DFT results

monoclinic Na2NpS4Sn (space group #10)
functional: DFT-r2SCAN
volume: 23.7 Å³/atom

monoclinic BaBi2 (space group #11)
functional: r2SCAN+rVV10
colour CIELAB (L*): 76
colour CIELAB (a*): 0.00
colour CIELAB (b*): -1
colour CIELAB (C*): 1

triclinic Ca2Nb2O7 (space group #2)
functional: DFT-r2SCAN
bulk over shear modulus: 2.52
longitudinal sound speed: 5.82 km/s
transverse sound speed: 2.96 km/s
mean sound speed: 3.32 km/s
Debye temperature: 403 K
minimum lattice thermal conductivity: 1.1 W/(m K)

RbHIF7 (space group P-1)
functional: DFT-r2SCAN
electron mass (at 10° from [1−1−1]): 5.2 m_e
electron mass (at 25° from [101]): 8.8 m_e
electron mass (at 12° from [110]): 11 m_e

trigonal Cl6KLaPu (space group #163)
functional: r2SCAN+U
sizes of spin moments (with spin-orbit coupling, Pu): 5.25 μB
net spin moment (with spin-orbit coupling): 5.86 μB per formula unit

tetragonal NbO3Rb (space group #99)
functional: DFT-r2SCAN
electrons per atom (filled shells, Rb 4p): 5.9
band centre from the valence band top (filled shells, Rb 4p): -9.41 eV
electrons per atom (filled shells, Nb 4d): 2.6
band centre from the valence band top (filled shells, Nb 4d): -4.03 eV
electrons per atom (filled shells, O 2p): 4.9
band centre from the valence band top (filled shells, O 2p): -2.75 eV

rhombohedral CaLa2Zn9 (space group #166)
functional: DFT-r2SCAN
resistivity times mean free path along worst axis: 14.1 ×10⁻¹⁶ Ω m²

tetragonal Cu3La2PtSn4 (space group #115)
functional: DFT-r2SCAN
width of hyperbolic range: 0.00 eV
mean interband ε2 from 800 to 2500 nm: 30

monoclinic O7Si2SrTi (space group #5)
functional: DFT-r2SCAN
shear modulus: 74.1 GPa
Young's modulus: 190 GPa
Poisson ratio: 0.28
density: 3.86 g/cm³
hydrostatic bulk modulus: 141 GPa
universal anisotropy index: 0.94

GaH2Br5 (space group P1)
functional: r2SCAN+rVV10
hole mass (at 15° from c): 1.6 m_e
hole mass (at 14° from the normal to the ac plane): 7.1 m_e
hole mass (at 18° from the normal to the bc plane): 19 m_e

rhombohedral FeO24P6Sn3 (space group #146)
functional: r2SCAN+U
bulk modulus: 52 GPa

rhombohedral Ag2F6NaRh (space group #148)
functional: DFT-r2SCAN
electrons per atom (filled shells, Ag 4d): 10
band centre from the valence band top (filled shells, Ag 4d): -1.23 eV
electrons per atom (filled shells, Rh 4d): 7.1
band centre from the valence band top (filled shells, Rh 4d): -1.90 eV
electrons per atom (filled shells, F 2p): 5.6
band centre from the valence band top (filled shells, F 2p): -4.48 eV

hexagonal CsGdO2 (space group #194)
functional: DFT-r2SCAN
nearest neighbours (Gd–O): 2.37 Å
nearest neighbours (Cs–O): 3.08 Å

monoclinic BiLi4NiO6 (space group #5)
functional: r2SCAN+U
formation energy: -1.66 eV/atom

monoclinic Cr2TaTe6 (space group #12)
functional: r2SCAN+rVV10
quadrupole coupling size (Ta): 1306 MHz
highest NQR line (Ta): 274 MHz

orthorhombic Al6Pd5Pt (space group #71)
functional: DFT-r2SCAN
mean Bader charge (Pd): -1.73 e
mean Bader charge (Pt): -2.67 e
mean Bader charge (Al): 1.89 e

Zr2Pd4Cu3 (space group C2/m)
functional: DFT-r2SCAN
mean Bader basin volume (Zr): 12.8 Å³
mean Bader basin volume (Pd): 17.7 Å³
mean Bader basin volume (Cu): 13.2 Å³

TiTaNbMo (space group Imm2)
functional: DFT-r2SCAN
theoretical band gap: 0.00 eV

monoclinic C2O6RbSb (space group #15)
functional: DFT-HSE06
theoretical band gap: 5.78 eV

tetragonal Ir2Ti3Zn (space group #123)
functional: DFT-r2SCAN
states at Fermi level with spin-orbit coupling: 0.90 per eV per atom
cohesive energy with spin-orbit coupling: 5.37 eV/atom

tetragonal CNiSc (space group #131)
functional: DFT-r2SCAN
absorption of a small sphere in water (400 to 700 nm): 18 μm²/μm³
absorption of a small sphere in water (700 to 1350 nm): 5.9 μm²/μm³

CaRh6Ge3Si (space group P-6m2)
functional: DFT-r2SCAN
interband ε2 (0.5 eV): 46
interband ε2 (0.75 eV): 37
interband ε2 (1 eV): 39
interband ε2 (1.25 eV): 30
interband ε2 (1.5 eV): 26
interband ε2 (2 eV): 21

cubic AuMgPdTi (space group #216)
functional: DFT-r2SCAN
absorption of a small sphere in water (400 to 700 nm): 19 μm²/μm³
absorption of a small sphere in water (700 to 1350 nm): 7.6 μm²/μm³

trigonal Br6Mn2Tl (space group #162)
functional: DFT-HSE06
theoretical least direct gap: 0.83 eV
theoretical band gap with spin-orbit coupling: 0.58 eV